Computed values

orthorhombic copper germanide; r2SCAN meta-GGA; longest Cu–X distance (X = first-shell neighbor): 2.668 Å
NiAgCu12Ge2 (Imm2, #44), -2.4% biaxial strain parallel to (001); r2SCAN meta-GGA; longest Cu–X distance (X = first-shell neighbor): 2.715 Å; lattice strain perpendicular to the (001) planes: 2.705 %
Ni3AgCuGa3 (Pmm2, #25), under 4 GPa; r2SCAN meta-GGA; longest Cu–X distance (X = first-shell neighbor): 2.708 Å; relative change in volume ΔV/V_0: -2.634 %
La2Cu2O5 (Pbam, #55); r2SCAN meta-GGA; longest Cu–X distance (X = first-shell neighbor): 1.947 Å
Cu2CoS3 (Pmmn, #59), +0.5% uniaxial strain parallel to [001]; r2SCAN meta-GGA; longest Cu–X distance (X = first-shell neighbor): 2.298 Å
Co4Cu5Ni (P2/m, #10), +1.6% uniaxial strain parallel to [100]; r2SCAN meta-GGA; longest Cu–X distance (X = first-shell neighbor): 2.588 Å; average strain perpendicular to the loading direction: -0.435 %